{"compound": "Sc6InSnC2", "space_group": "Fm-3m", "system": "ε_[110] = +1%, uniaxial", "method": "DFT (PBE)", "electronic DOS in a window of about ±0.2 eV centered on the Fermi energy [states/eV per atom]": 0.360, "strain energy [meV atom⁻¹]": 1.022, "tension-positive uniaxial stress [GPa]": 1.875}
{"compound": "PtPdSi", "space_group": "F-43m", "method": "DFT-LDA", "electronic DOS in a window of about ±0.2 eV centered on the Fermi energy [states/eV per atom]": 0.448, "⟨vF⟩ [10⁵ m/s]": 6.467}
{"compound": "PbSiAs2", "space_group": "R3m", "method": "DFT (PBE)", "electronic DOS in a window of about ±0.2 eV centered on the Fermi energy [states/eV per atom]": 0.143}
{"compound": "triniobium tin", "space_group": "Pm-3m", "system": "external pressure of 1.5 GPa", "method": "DFT (PBE)", "electronic DOS in a window of about ±0.2 eV centered on the Fermi energy [states/eV per atom]": 1.025, "⟨vF⟩ [10⁵ m/s]": 3.005}
{"compound": "ScTi2V", "space_group": "Pmm2", "system": "in the unit cell of ScHf2V", "method": "DFT (PBEsol)", "electronic DOS in a window of about ±0.2 eV centered on the Fermi energy [states/eV per atom]": 1.423, "⟨vF⟩ [10⁵ m/s]": 1.692, "spin polarisation near the Fermi level [%]": 13.38, "highest spin magnetic moment among all atomic sites [μB]": 1.492}
{"compound": "ordered Ti0.6Zr0.4N", "space_group": "R-3m", "method": "DFT (PBEsol)", "electronic DOS in a window of about ±0.2 eV centered on the Fermi energy [states/eV per atom]": 0.380}
{"compound": "TaMoC2", "space_group": "P4/mmm", "method": "WC+SOC", "electronic DOS in a window of about ±0.2 eV centered on the Fermi energy [states/eV per atom]": 0.449, "⟨vF⟩ [10⁵ m/s]": 6.974}
{"compound": "Co3Mn", "space_group": "Pm-3m", "system": "biaxially strained by +0.5% in the (001) plane", "method": "DFT (PBE)", "remark": "doubtful", "electronic DOS in a window of about ±0.2 eV centered on the Fermi energy [states/eV per atom]": 2.066, "⟨vF⟩ [10⁵ m/s]": 2.056, "strain energy [meV atom⁻¹]": 0.719, "mean in-plane stress (negative in compression) [GPa]": 2.052}
{"compound": "NbSi", "space_group": "Cmmm", "method": "SCAN", "electronic DOS in a window of about ±0.2 eV centered on the Fermi energy [states/eV per atom]": 0.495}
{"compound": "La2CdGe", "space_group": "Amm2", "system": "in the unit cell of La2CdSi", "method": "WC", "electronic DOS in a window of about ±0.2 eV centered on the Fermi energy [states/eV per atom]": 1.079, "⟨vF⟩ [10⁵ m/s]": 2.050}
{"compound": "NbVZn6", "space_group": "P4/mmm", "method": "DFT (PBE)", "electronic DOS in a window of about ±0.2 eV centered on the Fermi energy [states/eV per atom]": 0.446}
{"compound": "Ag2NiSn", "space_group": "Pmm2", "system": "+1.5% biaxial strain in the (001) plane", "method": "DFT (PBE)", "electronic DOS in a window of about ±0.2 eV centered on the Fermi energy [states/eV per atom]": 0.538, "strain energy [meV atom⁻¹]": 2.297, "mean in-plane stress (negative in compression) [GPa]": 1.356}
{"compound": "Fe2Pt3Ni3", "space_group": "Pmmm", "method": "rev-vdW-DF2", "electronic DOS in a window of about ±0.2 eV centered on the Fermi energy [states/eV per atom]": 0.927, "spin polarisation near the Fermi level [%]": -53.02, "highest spin magnetic moment among all atomic sites [μB]": 3.001}
{"compound": "Co3PdPt3", "space_group": "R3", "method": "DFT (PBE)", "electronic DOS in a window of about ±0.2 eV centered on the Fermi energy [states/eV per atom]": 1.009, "spin polarisation near the Fermi level [%]": -54.81, "highest spin magnetic moment among all atomic sites [μB]": 1.908}
{"compound": "Li2LuIn", "space_group": "Fm-3m", "method": "DFT-LDA", "electronic DOS in a window of about ±0.2 eV centered on the Fermi energy [states/eV per atom]": 0.225, "⟨vF⟩ [10⁵ m/s]": 3.885}
{"compound": "Ag2CuSn", "space_group": "Pmm2", "system": "biaxially strained by -0.8% in the (001) plane", "method": "DFT (PBEsol)", "electronic DOS in a window of about ±0.2 eV centered on the Fermi energy [states/eV per atom]": 0.276, "mean in-plane stress (negative in compression) [GPa]": -0.843}